r2SCAN meta-GGA predicts that a Bi atom occupying a Sn lattice site (site 2 of 2) in SnC (P6₃mc) (1 in every 16 substituted) (remark: doubtful: the moment doesn't fit the electron count, so bands are partly filled on this k-mesh) has a net spin moment of the cell of 0.667 μB and a largest spin moment on one atom of 0.086 μB. MACE-MPA-0 (machine-learned potential) gives a neutral Al vacancy (site 6 of 8) in Al₈MoTi₃ (Imm2) (24-atom cell, chemical potentials of the pure elements) a formation energy of 1.73 eV. DFT (PBE) gives a nanosheet of BiSbSeTe₂ an ionization energy of 5.21 eV. MACE-MPA-0 (machine-learned potential) gives the (110) surface of NbPt2Al3 (Pmc21) (7.4 Å film) a surface energy of 1.51 J/m2. DFT (PBEsol) gives a neutral native Li interstitial in AgLiSe (P2₁) (24-atom cell, chemical potentials of the pure elements) a formation energy of -0.20 eV. SCAN predicts that a film with its surfaces parallel to the (111) planes of Rh (thickness ≈ 9 Å, Cu substituted for the outermost Rh) has a work function of 4.72 eV. PBEsol+D3(BJ) predicts that a sheet of Ga4TeSe3 (P2/m) (1 layer) has a calculated band gap of 1.68 eV. rev-vdW-DF2 predicts that the (100) face of ordered Ta₀.₅Nb₀.₅N (Imm2) (4.4 Å thin film) (remark: doubtful: it includes the strain energy of another functional's geometry) has a surface energy of 3.39 J/m2. DFT (PBEsol) predicts that Na₂SiO₃ (Cmc2₁) (remark: doubtful: it includes the strain energy of another functional's geometry) has a formation energy of -2.41 eV/atom. In experiments on Na2SiO3 (Cmc21), the formation enthalpy is -363 kcal/mol (298 K). DFT (PBEsol) gives the (010) face of VRuO₄ (Cmmm) (9.9 Å thin film) a work function of 6.37 eV. AM05 predicts that the (101̄1) face of Ni₂Al₃ (R3̄m) (9.5 Å thin film) has a work function of 4.09 eV. DFT-LDA predicts that WGeSi (I4mm) (remark: doubtful: it includes the strain energy of another functional's geometry) has a formation energy of -0.16 eV/atom. HSE06 hybrid DFT gives a nanosheet of CdI2-type HfS₂ (1-layer) a calculated smallest direct gap of 2.993 eV. HSE06 hybrid DFT predicts that a neutral H interstitial in Cs₂Se (Pnma) (calculated in a cell of 24 atoms) has a calculated gap between filled and empty levels of 1.335 eV, a net spin moment of the cell of 1 μB and a largest spin moment on one atom of 0.205 μB. PW91 predicts that the (100) surface of rutile SnO2 (P42/mnm) (9.6 Å film) has an electron affinity of 6.73 eV. In experiments on SnO2 (P42/mnm), the electron affinity is 4.8 eV. DFT-LDA gives a sheet of Ga4TeSeS2 (Cm) (2 layers) (remark: doubtful) an ionization energy of 5.79 eV. revPBE predicts that the (100) surface of rutile TiO2 (P42/mnm) (6.9 Å film) (remark: doubtful: it includes the strain energy of another functional's geometry) has a surface energy of 0.60 J/m2. Experiment gives TiO2 (rutile, P42/mnm) a mean surface energy of 2.2 J/m² (surface enthalpy). DFT (PBEsol) predicts that an As atom occupying a Ge lattice site (next to 3 Ag and 6 Sc) in AgScGe (P6̄2m) (1 in every 9 substituted) has a lattice constant a of 6.808 Å, a lattice constant c of 4.002 Å, a mean distance from the doped site to its 9 nearest neighbours of 2.788 Å and a change in volume per atom of -0.015 %. WC gives a nanosheet of Zr₂S₂SeTe (Pm) (1-layer) (remark: doubtful) a density of states within about 0.2 eV of the Fermi level of 0.137 states/eV per atom. PBE0@PBE predicts that a nanosheet of Bi₂OS₂ has an ionization energy of 5.71 eV. PBE+D3(BJ) predicts that a sheet of TaMoS4 (Pm) (2 layers) has a mean distance to the nearest neighbour of 2.424 Å, a height between the outermost atoms of 9.054 Å and a mean spacing of the layers of 5.908 Å. PET-OMat-S (machine-learned potential) gives a neutral Ga vacancy in ordered Ga₀.₅Al₀.₅N (P3m1) (36-atom cell, chemical potentials of the pure elements) a formation energy of 7.29 eV. HSE06 hybrid DFT predicts that Bi₂Pb₂Sr₂AsCl₃ (Cm) (remark: doubtful: it includes the strain energy of another functional's geometry) has an energy of mixing from Sr2Pb2As3Cl3 and Sr2Pb2Bi3Cl3 in the Cm structure of -6.590 meV/atom. PBE+D3(BJ) gives a nanosheet of Bi₂Te₂Se (R3̄m) (3-layer slab) an electron affinity of 4.62 eV.